PbSnO3 (lead metastannate) (space group Pm-3m), pressure: 5 GPa / rev-vdW-DF2 (remark: doubtful) / directionally averaged hole effective mass (harmonic mean): 1.416 m_e
rosiaite-type lead metaantimonate, (10-10) biaxial strain, ε_∥ = +2.4%, ε_⊥ = 0 / r2SCAN+rVV10+SOC / directionally averaged hole effective mass (harmonic mean): 0.684 m_e / strain-induced change in total energy: 11.89 meV/atom / average of the two in-plane principal stresses (tension taken as positive): 5.186 GPa
Li4TaBiNb2O12 (space group R3) / rev-vdW-DF2 / directionally averaged hole effective mass (harmonic mean): 2.450 m_e
GeSiN2O (space group Cm), -0.5% axial strain in the [100] direction / PBE (remark: doubtful) / directionally averaged hole effective mass (harmonic mean): 2.857 m_e